First-principles data

Task: estimate the GGA-PBEsol result for a single Ni adatom on a pseudomorphic Ni bilayer on the Ru(0001) surface (remark: the added element's arrangement is assumed).
Answer: energy in the hcp hollow less that in the fcc hollow -0.096 eV